Computed values

At the r2SCAN ΔSCF on r2SCAN+rVV10 geometries level, a Cl atom (bonded to Al) of intact adsorbed AlCl3 on bare (-111) surface of monoclinic ZrO2 (adsorbed at a surface density of 0.75 × 10¹⁴ per cm²) (remark: not checked against measurements; at best metastable, as a reacted form is lower) shows a Cl 2p3/2 binding energy minus that of Cl bonded to Al in gaseous AlCl3 of -2.42 eV, a Cl 2p3/2 CLS in the initial-state approximation, relative to Cl bonded to Al in isolated AlCl3 molecules of -1.42 eV and a Cl 2p3/2 core-level shift minus its initial-state part, relative to Cl bonded to Al in gas-phase AlCl3 of -1.00 eV.
According to r²SCAN, a defect pair of Hf replacing Al and a vacancy on the O sublattice in α-aluminum(III) oxide (net charge -3 e) (remark: such values missed their lab check) has an O 1s binding energy shift relative to defect-free bulk in the initial-state approximation (single atom 3.2 Å from the defect centre) of -1.04 eV, an O 1s binding energy shift relative to defect-free bulk in the initial-state approximation (single atom 3.3 Å from the defect centre) of -2.04 eV, an initial-state O 1s core-level binding-energy shift relative to the perfect crystal (single atom 3.5 Å from the defect center, lower value of the 2 inequivalent sites at that distance) of -1.35 eV, an initial-state ΔEB(O 1s) w.r.t. perfect crystal (avg. of 2 atoms at r = 3.5 Å from defect center, higher-valued of 2 site types at this r) of -0.99 eV and an O 1s binding energy shift relative to defect-free bulk in the initial-state approximation (single atom 4.5 Å from the defect centre) of -1.82 eV.
According to HSE, C replacing O in rutile titanium(IV) oxide (P42/mnm) (atoms exchanged with reservoirs of the pure elements) (remark: an unsure finite-size correction; not checked against measurements) has a defect formation energy E^f for a mid-gap Fermi level of -0.35 eV.
According to r2SCAN+rVV10, the band of the rock of CH2 bonded to C and Ru (mixed with the rock of CH3 bonded to C; the lower in wavenumber of 2 such; one mode per cell) at the reacting site after the step Ru(dmbd)(CO)3 → Ru(dmbd)(CO)2* + CO* (dmbd = 2,3-dimethylbutadiene) on bare Mo(110) (1.1 nm² cell) (remark: the product may have lower forms) has a share of the assigned vibration in the band of 40 %.
At the PBEsol ΔSCF on r2SCAN+rVV10 geometries level, a C atom (in a molecule with no bond to the surface; bonded to 3 H and C; one of 2 alike) of intact adsorbed HNEt2 on amorphous SiO2 bearing 4.1 OH groups per square nanometer (adsorbed at a surface density of 0.69 × 10¹⁴ per cm²) (remark: not checked against measurements; one small patch, and a learned potential made the glass; the surface is metastable, as it has a lower form; at best metastable, as a reacted form is lower) shows a core-level C 1s binding-energy shift (relative to C bonded to 3 H and C in gaseous HNEt2) of -0.52 eV.
According to HSE06 on r2SCAN+rVV10 geometries, the GaSe monolayer supported on a polar α-In2Se3-like In2Te3 monolayer (2×2/√3×√3 interface, twist θ = 30°, polar sheet strained to commensurability, its P away from GaSe, contact on its CN = 6 side) (remark: not checked against measurements) has a calculated energy gap of 1.33 eV.
At the r2SCAN-D4/SMD//B3LYP-D4 level, Si-Si bond cleavage in SiH(SiH3)2-SiH3 (a cluster model of silicon) by OH⁻ in aqueous solution (associative pathway, 3 additional explicit waters, etchant concentration 1 mol/L) (remark: this method missed its lab check; the change with temperature is unreliable) shows a log10 of the pseudo-first-order Eyring rate constant per bond in s⁻¹ at 80 °C and 1 mol/L etchant of 2.7.
At the GGA-PBEsol level, Zn on a lattice site in α-elemental iron (remark: the same calculation in RPBE missed its lab check) shows an isotropic elastic dipole (positive for lattice expansion) of 1.9 eV.